DFT results

We ran RPBE ΔSCF on r2SCAN+rVV10 geometries on an N atom (bonded to H, C and Si, and to Si of the surface) of intact adsorbed SiH2(NHtBu)2 on bare CoSi2(111), ending in a Si-Co-Si trilayer (coverage 0.91 per nm²) (remark: not checked against measurements; at best metastable, as a reacted form is lower) and found that its core-level N 1s binding-energy shift (relative to N bonded to H, C and Si in gaseous SiH2(NHtBu)2, after adding the adsorbate-free surface's work function) is 0.74 eV.